[ωB97M-V//r2SCAN+rVV10] tBuNH2 adsorbed on α-cristobalite SiO2(101) with 4.9 single silanols per nm², undissociated, 0.61 molecules/nm² (remark: the same calculation in r2SCAN+rVV10 missed its lab check): binding energy to the surface (negative if bound) = -0.90 eV
[rev-vdW-DF2] TaCl5 on the bare (010) surface of orthorhombic NiSi (Pnma, b the shortest lattice parameter), undissociated, 0.89 molecules/nm² (remark: not checked against measurements; may include a relaxation of the slab itself; the thin slab distorts; the surface is metastable, as it has a lower form; at best metastable, as a reacted form is lower in r2SCAN+rVV10): binding energy to the surface (negative if bound) = -1.99 eV
[vdW-DF2] atomic Cl adsorbed on bare TiC(100), coverage 0.82 per nm² (remark: the same calculation in r2SCAN+rVV10 missed its lab check): binding energy to the surface (negative if bound) = -2.64 eV, E_ads (vs. ½ Cl2) = -1.50 eV
[RPBE-D3//r2SCAN+rVV10] AlMeCl2 adsorbed on bare anatase TiO2(101), undissociated, 0.86 molecules/nm² (remark: not checked against measurements; counts from the monomer, though the vapour can be largely dimers): binding energy to the surface (negative if bound) = -2.12 eV
[r2SCAN+rVV10] SiH3(NMe2) adsorbed on bare C54-TiSi2(001), undissociated, 0.64 molecules/nm² (remark: not checked against measurements; the thin slab distorts; the surface is metastable, as it has a lower form): binding energy to the surface (negative if bound) = -1.71 eV
[RPBE-D3//r2SCAN+rVV10] iPrOH adsorbed on bare monoclinic WO3(001), undissociated, 0.92 molecules/nm² (remark: distant slab atoms move, so it may depend on the cell's size): binding energy to the surface (negative if bound) = -1.03 eV
[rev-vdW-DF2//r2SCAN+rVV10] PH3 on the Si(100)-(2×1):H surface, one H on every dimer atom, undissociated, 0.85 molecules/nm² (remark: not checked against measurements): binding energy to the surface (negative if bound) = -0.21 eV
[rev-vdW-DF2] BH2F adsorbed on W(110) (remark: this method missed its lab check): ΔE_ads (negative for stable adsorption) = -2.20 eV, formation energy E_f with respect to gaseous BH3, HF and H2 = -3.63 eV
[r2SCAN+rVV10//rev-vdW-DF2] Rh(C2H4)2(acac) adsorbate on Rh(111), acac: acetylacetonate (remark: the same calculation in rev-vdW-DF2 missed its lab check; the slab's lower magnetic state isn't used): ΔE_ads (negative for stable adsorption) = -3.12 eV, formation energy w.r.t. Rh(s) + CH4(g) + H2O(g) + H2(g) = 8.03 eV
[HSE06-D3//r2SCAN+rVV10] TiCl4 adsorbed on fluorinated rutile GeO2(110) with 5.6 terminal and 5.6 bridging F per nm², undissociated, 0.93 molecules/nm² (remark: not checked against measurements; depends on the slab's thickness): binding energy to the surface (negative if bound) = -0.48 eV
[optB88-vdW//rev-vdW-DF2] Al(CH3CH(CH2)CH3)2Cl adsorbed on the Al-terminated Al3Ta(110) surface (remark: the same calculation in rev-vdW-DF2 missed its lab check; a pose with a barely broken bond is lower; some starts fell apart, so it may be short-lived): ΔE_ads (negative for stable adsorption) = -1.78 eV, formation energy w.r.t. Al(s) + CH4(g) + HCl(g) + H2(g) = 1.99 eV
[HSE06-D3//r2SCAN+rVV10] BuOH adsorbed on 4H-SiC(0001), with one OH on each top Si atom, coverage 1.02 per nm², intact (remark: not checked against measurements; an idealized termination): binding energy to the surface (negative if bound) = -0.65 eV
[RPA@PBEsol//r2SCAN+rVV10] SiH4/α-Al2O3(0001) (clean surface), undissociated, 0.73 molecules/nm² (remark: not checked against measurements; at best metastable, as a reacted form is lower in r2SCAN+rVV10): binding energy to the surface (negative if bound) = -0.38 eV
[rev-vdW-DF2//r2SCAN+rVV10] C2H4/m-HfO2(-111) (clean surface), undissociated, 0.76 molecules/nm²: binding energy to the surface (negative if bound) = -0.53 eV
[HSE06-D3//r2SCAN+rVV10] CO on a Si0.5Ge0.5(100) slab with Si-bound OH and Ge-bound H on each dimer, on alternating sides of the row, undissociated, 0.82 molecules/nm² (remark: not checked against measurements; one random arrangement of the alloy; at best metastable, as a reacted form is lower in r2SCAN+rVV10): binding energy to the surface (negative if bound) = -0.25 eV
[ωB97M-V//r2SCAN+rVV10] atomic O adsorbed on bare tetragonal SrTiO3(001), SrO-ended, coverage of 0.83 × 10¹⁴ cm⁻² (remark: not checked against measurements; the real surface's reconstruction is left out): binding energy to the surface (negative if bound) = -2.90 eV, E_ads (vs. ½ O2) = -0.22 eV